| crystal | symmetry | case | functional | remark | result | measured |
|---|---|---|---|---|---|---|
| Ga6AlAs6Sb | R3m | neutral Ga-on-As antisite (site 1 of 6), 42-atom cell | hybrid DFT (HSE06) | - | calculated gap between filled and empty levels 0.000 eV | - |
| TaO | Pm-3m | (110) surface, 12.8 Å film | DFT (r2SCAN) | - | work function 3.40 eV | - |
| cubic AcSCl | F-43m | (110) surface, 7.4 Å thick film | hybrid DFT (HSE06) | - | mean distance to the nearest neighbour 2.972 Å; distance between the film's outermost nuclei 5.545 Å; shortest distance between two atoms 2.893 Å | - |
| hexagonal AlB2 | P6/mmm | (11-20) surface, 7.5 Å thick film | DFT (PBEsol) | - | work function 4.95 eV | - |
| tetragonal Y2CuGa | P4/mmm | (110) surface, 7.3 Å thick film | mBEEF | doubtful: it includes the strain energy of another functional's geometry | surface energy 1.07 J/m² | - |
| tetragonal ordered Mg0.5Zn0.5Ag | P4/mmm | - | DFT (PBEsol) | - | calculated band gap 0.00 eV | - |
| monoclinic ordered Cu2CoSi0.5Ge0.5O5 | Cm | - | DFT (r2SCAN) | doubtful | magnetic moment 0.56 μB per atom | - |
| orthorhombic ordered Ba0.5Ca0.5Pd5 | Pmmm | neutral vacancy on the Pd sublattice (VPd) (site 4 of 5), calculated in a cell of 24 atoms | DFT (r2SCAN) | - | mean outward shift of the defect site's first shell of neighbours -0.034 Å; largest shift of a host atom 0.162 Å | - |
| orthorhombic PrPdGa | Pnma | (010) surface, 4.5 Å thick film | SevenNet-l3i5 (machine-learned potential) | - | surface energy 0.83 J/m² | - |
| trigonal ordered In0.5Ga0.5As0.25Sb0.75 | P3m1 | (11-20) surface, 8.8 Å thick film | r2SCAN+D3(BJ) | - | surface energy 0.45 J/m² | - |
| trigonal CaMg2S3 | P-3m1 | (10-10) surface, 9.8 Å thick film | DFT (PBEsol) | - | electron affinity 3.51 eV | - |
| CaMgP2Se6 | R3 | sheet, 3 layers | DFT-LDA | - | electron affinity 4.34 eV | - |
| monoclinic NiRu3Co4Si3Ge | Pm | - | DFT (PBEsol) | - | formation energy -0.40 eV per atom | - |
| monoclinic Ag4Cu | C2/c | (001) surface, 4.6 Å thick film | DFT (PBEsol) | - | work function 4.72 eV | - |
| cubic CrRh3 | Pm-3m | Cu substituting for Cr (CuCr), substitution level 1/8 | DFT (PBEsol) | - | density of states within about 0.4 eV of the Fermi level 1.019 states/eV per atom; spin polarisation near the Fermi level 23.94 %; net spin moment of the cell 6.966 μB; largest spin moment on one atom 1.845 μB | - |
| trigonal BaSrAg6In | P3m1 | - | DFT (r2SCAN) | - | volume 24.1 Å³ per atom | - |
| CoNiTe4 | C2/m | (010) surface, 7.7 Å film | DFT (r2SCAN) | - | work function 4.74 eV | - |
| triclinic ordered Sn0.125Ge0.25Si0.625 | P1 | P substituting for Si (PSi) (site 4 of 5), substitution level 1/30 | GFN1-xTB (tight binding) | - | calculated gap between filled and empty levels 0.000 eV | - |
| Po6Bi4As2Se3 | C2/m | - | r2SCAN+D3(BJ) | - | formation energy -0.17 eV per atom | - |
| tetragonal Ru2CoNi2Al5 | P4/mmm | (110) surface, 4.2 Å thick film | DFT (PBEsol) | - | spin polarisation near the Fermi level -1.84 %; largest spin moment on one atom 0.040 μB | - |
| hexagonal ordered Zr0.5Ti0.5As | P6_3mc | Mn substituting for Ti (MnTi), substitution level 1/8 | PET-OMat-S (machine-learned potential) | - | substitution energy 1.88 eV | - |
| rhombohedral Ti2CAs | R-3m | - | DFT (r2SCAN) | - | density of states within about 0.2 eV of the Fermi level 0.586 states/eV per atom; mean Fermi velocity 3.575 10⁵ m/s | - |
| monoclinic ordered Ga0.5Al0.5P | P2_1/m | (001) surface, 19.3 Å thick film | PET-OMAD-S (machine-learned potential) | - | surface energy 0.51 J/m² | - |
| trigonal NbSn3S7Se | P3m1 | In substituting for Sn (InSn) (site 3 of 3), substitution level 1/9 | r2SCAN+D3(BJ) | - | lattice constant a 3.606 Å; lattice constant c 23.90 Å; mean distance from the doped site to its 6 nearest neighbours 2.601 Å; change in volume per atom -0.585 % | - |
| Ag2AlTe3 | Cc | neutral Te vacancy (site 3 of 3), 36-atom cell, from the pure elements | hybrid DFT (HSE06) | doubtful: it includes the strain energy of another functional's geometry | formation energy 1.01 eV | - |
| hexagonal Au2Ga2Sn | P6_3/mmc | (0001) surface, 6.4 Å thick film | DFT (r2SCAN) | doubtful | density of states within about 0.2 eV of the Fermi level 0.517 states/eV per atom | - |
| orthorhombic Ni2B | Pnma | - | DFT-LDA | doubtful: it includes the strain energy of another functional's geometry | formation energy -0.33 eV per atom | Ni2B (tetragonal, I4/mcm): formation enthalpy -63.8 kJ/mol (298 K) |
| monoclinic Pb5SnS5Se | Pm | neutral vacancy on the S sublattice (VS) (site 3 of 5), calculated in a cell of 24 atoms | DFT (r2SCAN) | - | mean outward shift of the defect site's first shell of neighbours -0.091 Å; largest shift of a host atom 0.299 Å | - |
| La2MnReIn10 | I4/mmm | - | SevenNet-0 (machine-learned potential) | - | volume 24.8 Å³ per atom | - |
| rhombohedral Ba3NiS4 | R-3c | - | hybrid DFT (HSE06) | - | magnetic moment 0.25 μB per atom | - |
| Li2SnF6 | P321 | - | SevenNet-l3i5+D3(BJ) (machine-learned potential) | - | formation energy -2.81 eV per atom | - |
| hexagonal Hf6ZnSn2 | P-62m | (10-10) surface, 19.8 Å thick film | MS1 | - | density of states within about 0.2 eV of the Fermi level 0.936 states/eV per atom | - |